Simulation summary

a-InGaZnO4, Zn atom (bonded to 4 O; 3.88 Å from the defect) at interstitial H (charge +1; as a hydroxyl; nearest metals Ga at 2.4 Å, Ga at 2.5 Å, Zn at 2.7 Å, Ga at 3.0 Å and Ga at 3.1 Å)
functional: LAK on r²SCAN geometries
remark: such values missed their lab check; a learned potential made the glass; the sign means little, as η is near 1
⁶⁷Zn quadrupole coupling constant (C_Q): 21.0 MHz